Computed values

Calculations on CeLi2S4Sn [No. 10] with DFT (r2SCAN) yield a (ρλ)_max (worst transport axis) of 50.7 ×10⁻¹⁶ Ω m² and a spin polarization of the current of -31 %. Calculations on Au4CuPd2 [No. 12] with DFT (r2SCAN) yield a (ρλ)_max (worst transport axis) of 14.9 ×10⁻¹⁶ Ω m².